Computed values

cubic Ti$_{3}$WC$_{4}$ (titanium tungsten carbide) (Pm$\bar{3}$m)
functional: r²SCAN
net magnetic moment μ: 0.00 Bohr magnetons per atom